Computed values

crystal  case  functional  remark  result
S-substituted anatase TiO₂(001) (1.6 O per nm² replaced by S, starting from the bare surface)  surface area of 1.28 nm² per cell  r2SCAN+rVV10  from a provisional projection; the starting surface has a lower form  mean ICOHP of the intact back bonds to O before the modification (surface Ti bonded to 1 S of the added atoms) -4.46 eV; mean ICOHP of the intact back bonds to O after the modification (surface Ti bonded to 1 S of the added atoms) -4.60 eV
pristine rutile GeO₂(110) after adsorption of 8.4 HF/nm²  surface area of 1.07 nm² per cell  r2SCAN+rVV10  from a provisional projection; sensitive to the slab's thickness  mean ICOHP of the intact back bonds to O before the modification (surface Ge bonded to 1 F of the added atoms) -6.25 eV; mean ICOHP of the intact back bonds to O after the modification (surface Ge bonded to 1 F of the added atoms) -5.67 eV
a-SiO₂ with free OH groups (restructured, HF uptake of 0.7 molecules nm⁻²)  surface area of 1.45 nm² per cell  r2SCAN+rVV10  a rebuilt layer, which a real surface needn't reach; from a provisional projection; one patch of a glass that a learned potential made  mean ICOHP of the intact back bonds to O before the modification (surface Si bonded to 1 F of the added atoms) -9.02 eV; mean ICOHP of the intact back bonds to O after the modification (surface Si bonded to 1 F of the added atoms) -8.97 eV
hydroxylated bixbyite Y2O3(111), with 3.1 bridging OH per nm², after adsorbing 1.0 HCl per nm²  1.94 nm² cell  r2SCAN+rVV10  a rebuilt layer, which a real surface needn't reach; from a provisional projection  mean ICOHP of the intact back bonds to O before the modification (surface Y bonded to 1 Cl of the added atoms) -3.46 eV; mean ICOHP of the intact back bonds to O after the modification (surface Y bonded to 1 Cl of the added atoms) -3.36 eV
initially bare (11̄02) surface of α-Al₂O₃ after O → 2 F exchange at 6.6 O sites per nm²  surface area of 1.22 nm² per cell  r2SCAN+rVV10  a rebuilt layer, which a real surface needn't reach; from a provisional projection  mean ICOHP of the intact back bonds to O before the modification (surface Al bonded to 2 F of the added atoms) -4.66 eV; mean ICOHP of the intact back bonds to O after the modification (surface Al bonded to 2 F of the added atoms) -4.58 eV
initially bare hexagonal La₂O₃(0001) after adsorption of 0.8 HCl per nm²  surface area of 1.20 nm² per cell  r2SCAN+rVV10  from a provisional projection  mean ICOHP of the intact back bonds to O before the modification (surface La bonded to 1 Cl of the added atoms) -3.24 eV; mean ICOHP of the intact back bonds to O after the modification (surface La bonded to 1 Cl of the added atoms) -2.90 eV